Task: estimate the PBE with harmonic transition-state theory and trapping result for hydrogen at 480 °C in tungsten with 10 vacancies per million lattice sites.
Answer: log10 of the apparent diffusivity in m²/s -12.22